First-principles data

We ran r2SCAN on AlZrSbO6 (space group P42nm, tetragonal) and found that its frequency of the strongest IR mode is 606 1/cm, its IR intensity of the most intense mode is 1466 km/mol, its infrared intensity sum is 9285 km/mol and its ωLO,max is 808 1/cm.

When Hf7ZrO16 (space group P1, triclinic) is calculated with r2SCAN, the frequency of the strongest IR mode is 393 1/cm, the IR intensity of the most intense mode is 4262 km/mol, the infrared intensity sum is 25498 km/mol and the ωLO,max is 789 1/cm.

When Cs2PSe5 (space group P-1) is calculated with r2SCAN+rVV10 and r2SCAN, the frequency of the strongest IR mode is 463 1/cm, the IR intensity of the most intense mode is 311 km/mol, the infrared intensity sum is 956 km/mol and the ωLO,max is 483 1/cm.

When CsY(SeO3)Cl2 (space group P21/c, monoclinic) is calculated with r2SCAN+rVV10 and r2SCAN, the frequency of the strongest IR mode is 668 1/cm, the IR intensity of the most intense mode is 981 km/mol, the infrared intensity sum is 3418 km/mol and the ωLO,max is 869 1/cm.